Calculated properties

I5La4Os (C2/m, No. 12)
functional: r2SCAN
formation energy per atom: -1.4 eV atom⁻¹

Gd3CoRh2Sn3 (P-62m)
functional: r2SCAN
formation energy per atom: -0.7 eV atom⁻¹

BNi5 (Cmcm, No. 63)
functional: r2SCAN
formation energy per atom: -0.1 eV atom⁻¹

GdLu3S6 (P21/m)
functional: r2SCAN
formation energy per atom: -2.3 eV atom⁻¹

Sr6Lu17AgO32 (Pm)
functional: PBE0
formation energy per atom: -3.4 eV atom⁻¹

GaPd3SbZr2 (R3m, No. 160)
functional: r2SCAN
formation energy per atom: -0.7 eV atom⁻¹

SrYb4O5 (R-3m)
functional: r2SCAN
formation energy per atom: -3.1 eV atom⁻¹

Cl2OOs (Immm, No. 71)
functional: r2SCAN+rVV10
formation energy per atom: -0.9 eV atom⁻¹